DFT results

Q: What does DFT (LDA) give for Ti<sub>2</sub>Pt<sub>2</sub>GeSi (space group Pmn2<sub>1</sub>, no. 31) (+1% uniaxial strain along [010])?
A: The calculated bandgap energy is 0.00 eV.